Computed values

Task: estimate the phonons at Γ and the response to a field (r2SCAN) result for Ag2Ga2TeSe3 in C2 (temperature: 600, bands: hse06, carriers: holes, doping: 19).
Answer: low-frequency dielectric constant used as input to AMSET 11.1 and effective polar optical phonon energy 24 meV

Task: estimate the phonons at Γ and the response to a field (r2SCAN+rVV10) result for MgGeAs2 in I-42d.
Answer: low-frequency dielectric constant used as input to AMSET 12.0 and effective polar optical phonon energy 37 meV